Computed values

Within r²SCAN+U, Fe<sub>4</sub>Li<sub>2</sub>O<sub>7</sub> (#2) is found to have a net magnetic moment of 0.00 μB per atom.
Within r²SCAN, tribasic sodium phosphate (Na<sub>3</sub>PO<sub>4</sub>) (#122) is found to have a formation energy of -2.34 eV per atom. As measured, Na3PO4 (tetragonal, P-421c) has a formation enthalpy of -1917 kJ/mol (298 K).
AgRhSe2 (R3m) was studied in r²SCAN+rVV10, where its net magnetic moment equals 0.00 μB per atom.
Within r²SCAN, rhodium orthovanadate (RhVO<sub>4</sub>) (#4) (gap: HSE06, wavelength: 589, thickness: 500) is found to have a computed Kane energy of the transition across the least direct gap of 0.08 eV.
Within r²SCAN, FeVP (#62) is found to have a spin polarisation of a current along its best direction of 0.0 %, a largest altermagnetic splitting of 0.00 eV and a mean altermagnetic splitting of 0.000 eV.
Within HSE, PrCuS2 (P21/c) (remark: 4f levels left out) is found to have a computed least direct gap of 2.03 eV.
Ni<sub>2</sub>NaO<sub>4</sub> (#11) was studied in r²SCAN+U (remark: the magnetic order is undecided), where its largest atomic moment equals 0.94 μB, its magnetisation equals 0.15 T and its lead of parallel spins over the best other order equals 0.0 meV per magnetic atom.
Na2CaCuF7 (Cmmm) was studied in r²SCAN, where its volume equals 12.8 Å³ per atom.
Within r²SCAN+U+rVV10, VCs<sub>2</sub>O<sub>3</sub> (#63) is found to have a volume of 18.9 Å³ per atom.
MnNaS<sub>2</sub> (#12) was studied in r²SCAN, where its density equals 3.16 g/cm³, its energy above competing phases equals -46 meV/atom and its cohesive energy equals 3.69 eV/atom.
double perovskite BiNaCs<sub>2</sub>Br<sub>6</sub> was studied in r²SCAN+rVV10, where its density equals 4.46 g/cm³, its energy above competing phases equals 8 meV/atom and its cohesive energy equals 2.97 eV/atom.
SnCuTi (#194) was studied in r²SCAN, where its shear modulus equals 65 GPa and its Young's modulus equals 165 GPa.